First-principles data

optB88-vdW//rev-vdW-DF2 run on elementary step SiClI3* → SiClI2* + I* at the Co/Si-terminated (110) surface of CoSi2 (remark: the same calculation in rev-vdW-DF2 missed its lab check) finished: activation barrier from the adsorbed reactant = 0.08 eV, energy of the transition state relative to the gas-phase reactant = -1.12 eV